AlBN₂ in #26, ε_[100] = +3%, uniaxial | PBE | theoretical lowest direct bandgap 4.386 eV
AlGa₃SbP₃ in #160 | r2SCAN | theoretical bandgap 0.90 eV
RuNi3Si4 in Pm | r2SCAN | electronic density of states near the Fermi level (within about 0.2 eV) 0.203 states/eV per atom
InGa2AlSe6 in R3, +1.6% biaxial strain in the (0001) plane | PBEsol (remark: doubtful) | electronic density of states near the Fermi level (within about 0.2 eV) 0.017 states/eV per atom